Calculations on rhombohedral MgGeN₂ (space group R3m) (+0.75% (0001) biaxial strain) with PBEsol on HSE06 bands + SOC yield a spherically averaged electron mobility μn (300 K) of 870.0 cm2/V·s, an electron mobility (strain-plane average, 300 K) of 961.6 cm2/V·s and an out-of-plane component of the electron mobility μn under in-plane strain (300 K) of 686.7 cm2/V·s.

Calculations on tetragonal Ti₂AgAl (space group I4/mmm) with DFT-LDA (remark: doubtful: it includes the strain energy of another functional's geometry) yield a formation energy from the elements of -0.23 eV per atom.

Calculations on NiPt3Al4 (space group Im-3m) with EAM (force field) yield a NiAl–PtAl mixing energy (Pm-3m endmembers as reference) of 12.50 meV per atom.

With GGA-PBEsol, we obtain for MgZnO2 (space group R3m) (+2.25% uniaxial strain along [11-20]) an a of 3.219 angstrom, a unit-cell edge length c of 15.63 angstrom, a volumetric mass density of 4.251 g/cc, a mean nearest-neighbor separation of 1.970 angstrom, a shortest Zn–X distance (X in the first shell) of 1.970 angstrom and a maximum distance from Zn to its first-shell neighbors of 1.989 angstrom.

With GGA-PBEsol, we obtain for cubic TiRuIrAl (space group F-43m) a bulk modulus K of 247 GPa.

Calculations on zinc-blende AlP (space group F-43m) (at a pressure of 4.5 GPa) with GFN1-xTB (tight binding) yield a volume per atom of 20.3 Å^3/atom.

With GGA-PBEsol, we obtain for β-Sn (space group I41/amd) a bulk resistivity × MFP, basal plane of 7.852 10⁻¹⁶ Ω m² and a ρλ along the c-axis of 8.848 10⁻¹⁶ Ω m².

Calculations on orthorhombic ordered Si₀.₅Ge₀.₅ (space group Pmma) (-1% (001) biaxial strain) with LAK yield a volume per atom of 21.8 Å^3/atom.

With DFT-LDA, we obtain for rock-salt NiH a DOS within ~0.2 eV of EF of 0.373 states/eV per atom and an average band velocity magnitude at EF of 4.492 10⁵ m/s.

With DFT-LDA, we obtain for tetragonal B₂PSb (space group P-4m2) a volume per atom of 14.1 Å^3/atom.

With optB88-vdW, we obtain for TiNi2Al (space group Fm-3m) a volume per atom of 12.7 Å^3/atom.

Calculations on hexagonal CaCu₅ (space group P6/mmm) (in the CaPd₅ lattice) with GGA-PBEsol yield a phonon-limited in-plane resistivity ρab at room temperature of 14.14 uOhm cm, a dimensionless electron–phonon coupling λel-ph of 0.380 and an electron MFP at room temperature of 9.874 nm.

With r2SCAN meta-GGA, we obtain for tetragonal CuIr (space group P4/mmm) an intrinsic resistivity at 300 K of 15.9 uOhm cm.

With r2SCAN meta-GGA, we obtain for tetragonal Hf₂CN (space group P4/mmm) a volume per atom of 12.0 Å^3/atom.

With revPBE, we obtain for dolomite (CaMgC₂O₆) a calculated E_gap of 5.21 eV.

With r2SCAN meta-GGA, we obtain for rock-salt AgI a volumetric mass density of 6.793 g/cc, a mean nearest-neighbor separation of 3.061 angstrom, an a of 6.123 angstrom and a ⟨dNN⟩ (I site, 6-fold coordination) of 3.061 angstrom. Experiment gives AgI (iodyrite, P63mc) a density of 5.7 g/cm³.